Simulation summary

orthorhombic Pd$_5$Sc$_3$ (space group Cmcm, no. 63) / r2SCAN / compression modulus: 131 GPa
rhombohedral GaInZnO$_4$ (space group R3m, no. 160) / AMSET without the carriers' screening of phonons (r2SCAN's bands fitted to HSE06's, with spin-orbit coupling) / μ$_h$ (AMSET, 300 K): 7 cm²/Vs / Seebeck coefficient calculated with AMSET at 300 K and a hole concentration of 10¹⁹ cm⁻³: 437 μV/K / μ$_h$ (AMSET, 300 K, second-best axis): 11 cm²/Vs / polar optical phonon scattering rate of holes in the pure crystal at 300 K: 75.6 per ps / Fröhlich scattering fraction for holes in the impurity-free crystal at 300 K: 81 % / σ (p = 10¹⁹ cm⁻³, 300 K, AMSET): 7 S/cm